Simulation summary

Q: What does PBEsol give for K3CsH3Br (space group Pmmm) (remark: doubtful: the cell and its end members may not have kept one structure)?
A: The alloy formation enthalpy from the Pmmm parent compounds Cs4H3Br and K4H3Br is 7.245 meV atom⁻¹.

Task: estimate the r2SCAN result for KCs3H3Br (space group Pmmm) (remark: doubtful: the cell and its end members may not have kept one structure).
Answer: alloy formation enthalpy from the Pmmm parent compounds Cs4H3Br and K4H3Br 24.60 meV atom⁻¹